Computed values

TiNb2Si2 in P4/mbm
functional: MS1
E_form: -0.7 eV atom⁻¹